Task: estimate the GGA-PBEsol result for Al3Rh3NiPd2Zn3 [Imm2].
Answer: density ρ 9.053 g/cm^3, average distance from each atom to its closest neighbor 2.539 angstrom, a 4.215 angstrom, lattice constant b 12.64 angstrom, unit-cell edge length c 5.901 angstrom and mean Pd–neighbor distance (8 nearest neighbors) 2.597 angstrom

Q: What does r²SCAN give for ZnSr₃O₄ [I4̄2m]?
A: The density ρ is 4.901 g/cm^3, the average distance from each atom to its closest neighbor is 2.174 angstrom, the a is 5.989 angstrom, the unit-cell edge length c is 7.409 angstrom and the average distance from the Sr site to its 4 nearest neighbors is 2.428 angstrom.

Task: estimate the r²SCAN result for Cu2CdGeTe2Se2 [C2].
Answer: density ρ 5.840 g/cm^3, average distance from each atom to its closest neighbor 2.489 angstrom, a 12.91 angstrom, lattice constant b 5.984 angstrom, unit-cell edge length c 5.971 angstrom and lattice parameter β (conventional cell) 116.6 degrees

Q: What does r²SCAN give for Ge₂AsP [I4₁md]?
A: The density ρ is 5.462 g/cm^3, the average distance from each atom to its closest neighbor is 2.430 angstrom, the a is 5.123 angstrom, the unit-cell edge length c is 11.64 angstrom, the mean P–neighbor distance (5 nearest neighbors) is 2.560 angstrom and the mean As–neighbor distance (5 nearest neighbors) is 2.583 angstrom.

Task: estimate the r²SCAN result for Ru₂La₂SiGe [Imma].
Answer: density ρ 7.330 g/cm^3, average distance from each atom to its closest neighbor 2.659 angstrom, a 6.067 angstrom, lattice constant b 6.071 angstrom, unit-cell edge length c 14.29 angstrom and mean Ge–neighbor distance (4 nearest neighbors) 2.518 angstrom

Task: estimate the r²SCAN result for InGa2PSb2 [I-4m2].
Answer: density ρ 5.284 g/cm^3, average distance from each atom to its closest neighbor 2.576 angstrom, a 4.261 angstrom, unit-cell edge length c 18.30 angstrom and average distance from the Sb site to its 4 nearest neighbors 2.701 angstrom

Q: What does r²SCAN give for CoIr₂Ru₂ [Immm]?
A: The density ρ is 16.09 g/cm^3, the average distance from each atom to its closest neighbor is 2.558 angstrom, the a is 2.681 angstrom, the lattice constant b is 3.744 angstrom, the unit-cell edge length c is 13.28 angstrom and the average distance from the Ir site to its 12 nearest neighbors is 2.691 angstrom.

Task: estimate the r²SCAN result for Sc₄Te₃SeS₃ [C2].
Answer: density ρ 4.576 g/cm^3, average distance from each atom to its closest neighbor 2.632 angstrom, a 6.448 angstrom, lattice constant b 13.29 angstrom, unit-cell edge length c 6.463 angstrom and lattice parameter β (conventional cell) 104.7 degrees

Task: estimate the r²SCAN result for Ir4Cu3 [R3].
Answer: density ρ 17.20 g/cm^3, average distance from each atom to its closest neighbor 2.616 angstrom, a 6.999 angstrom, unit-cell edge length c 6.548 angstrom and average distance from the Ir site to its 12 nearest neighbors 2.656 angstrom

Task: estimate the r²SCAN result for AuRuHf₂ [Fm3̄m].
Answer: density ρ 14.95 g/cm^3, average distance from each atom to its closest neighbor 2.869 angstrom, a 6.627 angstrom and average distance from the Au site to its 8 nearest neighbors 2.869 angstrom

Task: estimate the r²SCAN result for LaHgSbO [P4/nmm].
Answer: density ρ 8.518 g/cm^3, average distance from each atom to its closest neighbor 2.687 angstrom, a 4.363 angstrom, unit-cell edge length c 9.773 angstrom and average distance from the Sb site to its 4 nearest neighbors 2.931 angstrom

Q: What does r²SCAN give for Cd₂ZnS₃ [Cmc2₁]?
A: The density ρ is 4.596 g/cm^3, the average distance from each atom to its closest neighbor is 2.405 angstrom, the a is 12.13 angstrom, the lattice constant b is 7.008 angstrom, the unit-cell edge length c is 6.569 angstrom and the average distance from the Zn site to its 4 nearest neighbors is 2.340 angstrom.